Simulation summary

Calculations on gaseous MoO2(NEtMe) (name: (ethylmethylamido)dioxomolybdenum) with r2SCAN-D4//ωB97X-D3(BJ) (remark: not checked against measurements) yield a vertical ionization energy of 8.13 eV, an adiabatic IP of 7.77 eV, a vertical electron affinity (VEA) of 1.17 eV, an adiabatic electron affinity EA_ad of 1.34 eV and an anion VDE of 1.33 eV.
With CCSD(T)//ωB97X-D3(BJ), we obtain for gaseous Sn(SH)3 (name: tris(sulfanyl)tin) (remark: not checked against measurements) a vertical ionization energy of 8.00 eV, an adiabatic IP of 7.18 eV, a vertical electron affinity (VEA) of 2.47 eV, an adiabatic electron affinity EA_ad of 3.20 eV and an anion VDE of 3.71 eV.
With ωB97M-V//ωB97X-D3(BJ), we obtain for gaseous WCl (name: tungsten monochloride) (remark: not checked against measurements; includes a large, rough spin-orbit shift) a vertical ionization energy of 8.08 eV, an adiabatic IP of 7.91 eV, a vertical electron affinity (VEA) of 1.63 eV, an adiabatic electron affinity EA_ad of 1.68 eV and an anion VDE of 1.74 eV.
With r2SCAN-D4//ωB97X-D3(BJ), we obtain for gaseous BMeF2 (name: difluoro(methyl)borane) (remark: this method's mean absolute error is over its lab check's limit) a vertical ionization energy of 12.63 eV.
With PBE0-D3(BJ)//ωB97X-D3(BJ), we obtain for gaseous Ta(O)H (name: hydridooxotantalum) (remark: not checked against measurements; a ground state's spin is unsure) a vertical ionization energy of 7.94 eV, an adiabatic IP of 7.82 eV, a vertical electron affinity (VEA) of 1.19 eV and an adiabatic electron affinity EA_ad of 1.22 eV.
Calculations on gaseous MoCl(OH) (name: chloro(hydroxo)molybdenum) with PBE0-D3(BJ)//ωB97X-D3(BJ) (remark: not checked against measurements) yield a vertical ionization energy of 8.31 eV, an adiabatic IP of 7.89 eV, a vertical electron affinity (VEA) of 0.77 eV, an adiabatic electron affinity EA_ad of 1.48 eV and an anion VDE of 2.01 eV.
With B2GP-PLYP-D3(BJ)//ωB97X-D3(BJ), we obtain for gaseous MnI3 (name: manganese triiodide) (remark: not checked against measurements; lacks the spin-orbit correction) a vertical ionization energy of 9.20 eV.
Calculations on gaseous LaO (name: lanthanum monoxide) with ωB97M-V//ωB97X-D3(BJ) (remark: not checked against measurements) yield a vertical ionization energy of 5.27 eV, an adiabatic IP of 5.11 eV and a vertical electron affinity (VEA) of 1.02 eV.
With CCSD(T)//ωB97X-D3(BJ), we obtain for gaseous AlPhCl (name: chloro(phenyl)aluminium) (remark: not checked against measurements) a vertical ionization energy of 7.70 eV, an adiabatic IP of 6.82 eV, a vertical electron affinity (VEA) of 1.39 eV, an adiabatic electron affinity EA_ad of 1.85 eV and an anion VDE of 2.25 eV.
With PBE0-D3(BJ)//ωB97X-D3(BJ), we obtain for gaseous RuO4 (name: ruthenium tetroxide) (remark: the double hybrid and the other functionals disagree) a vertical ionization energy of 12.48 eV.
Calculations on gaseous SiHMe3 (name: trimethylsilane) with r2SCAN-D4//ωB97X-D3(BJ) (remark: not checked against measurements) yield a vertical ionization energy of 10.28 eV and an adiabatic IP of 9.39 eV.
With r2SCAN-D4//ωB97X-D3(BJ), we obtain for gaseous W(C6H6)(CO)2 (name: (benzene)dicarbonyltungsten) (remark: not checked against measurements) a vertical ionization energy of 7.07 eV, an adiabatic IP of 6.94 eV, a vertical electron affinity (VEA) of 1.28 eV, an adiabatic electron affinity EA_ad of 1.57 eV and an anion VDE of 1.90 eV.
With B2GP-PLYP-D3(BJ)//ωB97X-D3(BJ), we obtain for gaseous Nb(OH) (name: hydroxoniobium) (remark: not checked against measurements) a vertical ionization energy of 6.76 eV, an adiabatic IP of 6.43 eV, a vertical electron affinity (VEA) of 0.63 eV, an adiabatic electron affinity EA_ad of 0.67 eV and an anion VDE of 0.69 eV.
With CCSD(T)//ωB97X-D3(BJ), we obtain for gaseous GeMe(NH2) (name: amido(methyl)germanium) (remark: not checked against measurements) a vertical ionization energy of 8.63 eV and an adiabatic IP of 8.23 eV.
Calculations on gaseous Ga(SH) (name: (sulfanyl)gallium) with ωB97M-V//ωB97X-D3(BJ) (remark: not checked against measurements) yield a vertical ionization energy of 8.88 eV, an adiabatic IP of 8.88 eV, a vertical electron affinity (VEA) of 0.14 eV, an adiabatic electron affinity EA_ad of 0.23 eV and an anion VDE of 0.28 eV.
Calculations on gaseous Te(SiH3)Cl (name: chloro(silyl)tellurium) with B2GP-PLYP-D3(BJ)//ωB97X-D3(BJ) (remark: not checked against measurements) yield a vertical ionization energy of 8.60 eV, an adiabatic IP of 8.40 eV, a vertical electron affinity (VEA) of 0.76 eV, an adiabatic electron affinity EA_ad of 1.86 eV and an anion VDE of 2.93 eV.